Computed values

Task: estimate the r2SCAN+U result for monoclinic CaCr(PO$_4$)$_2$ (C2/m).
Answer: bulk modulus 86 GPa

Q: What does r2SCAN+U give for rhombohedral MnFe$_2$Sb$_2$(PO$_4$)$_6$ (R$\bar{3}$)?
A: The mean Bader basin volume (Mn) is 12.2 Å³, the mean Bader basin volume (Fe) is 7.5 Å³, the mean Bader basin volume (Sb) is 8.4 Å³, the mean Bader basin volume (P) is 2.8 Å³ and the mean Bader basin volume (O) is 15.4 Å³.